crystal; case; functional; remark; result
ZnO (wurtzite), Na content 8.33% and B content 8.33% of cation sites; σ = 0, single SQS configuration, Zn₄₀Na₄B₄O₄₈; HSE06; this method missed its lab check; theoretical energy gap (counting any defect levels) 2.56 eV
a parallel bilayer of CdI2-type ZnBr2 on SnS2 in AbC BcA stacking; sites lettered from the bottom, anions in capitals, strained to a common lattice; rev-vdW-DF2 with spin-orbit coupling; not checked against measurements; theoretical energy gap 1.47 eV
Ti-doped antipolar orthorhombic Pbca HfO₂ with 12.5% of the cation sites occupied by Ti; on a (111) polar-phase template at 0% epitaxial strain, in its own energetically favored orientation, one Hf₂₈Ti₄O₆₄ quasirandom configuration; r2SCAN+rVV10; not checked against measurements; theoretical energy gap (counting any defect levels) 3.32 eV
polar Pca2₁ phase of HfO₂ with 6.25 cat.% Ca and compensating vacancies on 3.12% of O sites; (001) film with εxx = εyy = 0% in the film plane, one Hf₃₀Ca₂O₆₂ SQS supercell, homogeneous reversal via space group Pbcm, O atoms traversing the cation planes; HSE06 on r2SCAN+rVV10 geometries; -; theoretical energy gap (at the transition state) 4.95 eV
antipolar orthorhombic (Pbca) Hf0.5Zr0.5O2 with Se on 1.56% of the anion sites; σ = 0, single SQS configuration, Hf₁₆Zr₁₆O₆₃Se; HSE06 on r2SCAN+rVV10 geometries; not checked against measurements; theoretical energy gap (counting any defect levels) 4.20 eV
bilayer of PtSSe (Se-Pt-S from the bottom) on PtSSe (S-Pt-Se from the bottom) in AbC AbC stacking; stacking listed bottom to top, anions in uppercase; HSE06 on r2SCAN+rVV10 geometries; not checked against measurements; theoretical energy gap 1.68 eV
bilayer of GaSe-type GaInSe2 (Se-In-Ga-Se from the bottom) on SnSe2 in AbC BccB stacking; stacking notation starts at the bottom, capitals mark anions, common in-plane lattice imposed on the layers; LDA; not checked against measurements; theoretical energy gap 0.55 eV
AlN (wurtzite), Mg content 16.7% and Ti content 16.7% of cation sites; (0001) layer, 0% biaxial strain, one quasi-random Al₃₂Mg₈Ti₈N₄₈ structure, lowest polarization-inversion path found with no constraint on the path, 48 formula units; HSE06 on r2SCAN+rVV10 geometries; -; theoretical energy gap (at the transition state) 2.75 eV